Compound; Symmetry; Case; Theory; Remark; Defect formation energy [eV]
RbK2Cu3As2; R-3m; neutral K vacancy, 32-atom cell, from the pure elements; HSE06; doubtful: it includes the strain energy of another functional's geometry; 2.1